DFT results

- F₇SrTa (space group P2₁/m), (010) surface, top layer F, then F and SrTaF₃, from the bulk band edges: hybrid DFT (HSE06) ionization potential 11.09 eV
- Al₃GaN₄ (space group Pmn2₁), (100) surface, top layer GaAlN₂, then Al₂N₂, from the bulk band edges: hybrid DFT (HSE06) ionization potential 6.74 eV
- BaCu₂SnS₄ (copper barium tin sulfide) (space group P3₁21), (0001) surface, top layer a half layer of Ba, then S, from the bulk band edges: hybrid DFT (HSE06) ionization potential 4.02 eV
- AsBiNiO₅ (space group P-1), (100) surface, top layer BiO, then O, from the bulk band edges: r2SCAN+U ionization potential 6.10 eV
- Cs₃NaPt₂(CN)₈·3H₂O (space group C2/c), (010) surface, top layer Cs (out of CsH₂), then Pt₂C₈N₆, 2 N, 2 H (out of CsH₂) and 4 H, from the bulk band edges: r2SCAN+rVV10 ionization potential 5.93 eV
- Cu2BeSiTe4 (space group I-42m), (101) surface, ending in half a plane of Be over Te, from the bulk band edges: hybrid DFT (HSE06) ionization potential 5.19 eV
- Cd₄SeTe₃ (space group P-43m), (100) surface, top layer a half layer of Cd, then 2 Te, from the bulk band edges: hybrid DFT (HSE06) ionization potential 5.57 eV
- Lu₂MoO₆ (space group I-42m), (103) surface, top layer O, then O and Lu, from the bulk band edges: DFT (r2SCAN) ionization potential 7.51 eV
- tetragonal BaTiO3 (space group P4mm), (100) surface, ending in BaO over TiO2, from the bulk band edges: DFT (r2SCAN) ionization potential 2.88 eV
- CoGeTe (space group Pbca), (100) surface, top layer Ge, then Te, from the bulk band edges: DFT (r2SCAN) ionization potential 5.05 eV
- P₄PdSi₃ (space group I-42m), (110) surface, top layer Si₂P₂, then PdSiP₂, from the bulk band edges: hybrid DFT (HSE06) ionization potential 5.24 eV
- BaCuFTe (space group P4/nmm), (101) surface, top layer Te, then CuF, from the bulk band edges: hybrid DFT (HSE06) ionization potential 4.49 eV